First-principles data

crystal  space group  system  theory  remark  result
ordered Si0.5Sn0.25Ge0.25  Fmm2  -  HSE12s  -  calculated band gap 0.28 eV
ordered Mg0.2Cd0.8Se  I-4  in the MgCd4S5 lattice  TASK  -  calculated smallest direct gap 2.794 eV
V2H  C222  in the Ta2H lattice  GGA-PBEsol  -  phonon-limited resistivity at 300 K 63.1 μΩ cm
Ti4RuIrSi4  C2/m  -  HSE  -  longitudinal speed of sound in a polycrystal 6.967 km/s; transverse speed of sound in a polycrystal 3.859 km/s; elastic Debye temperature 524.4 K
Rb2TeO3  P321  (0001) plane strained biaxially by +0.75%  HSE  without LO-TO splitting  highest zone-center phonon frequency 787 cm-1
ordered ZnIn0.5Ga1.5O4  R-3m  -  SevenNet-0 (machine-learned potential)  -  lowest optical phonon at the zone centre (negative if imaginary) 89.63 cm⁻¹
ordered Cd0.8Hg0.2Se0.2Te0.8  I-4  -1.2% strain applied along the [110] axis  HSE  -  calculated smallest direct gap 1.111 eV; energy relative to the unstrained cell 0.528 meV/atom; uniaxial stress, positive in tension -0.409 GPa
CrMoSi3C5  R3m  -  GGA-PBEsol  -  density of states within about 0.2 eV of the Fermi level 0.189 states/eV per atom; spin polarisation near the Fermi level 25.01 %; largest spin moment on one atom 1.694 μB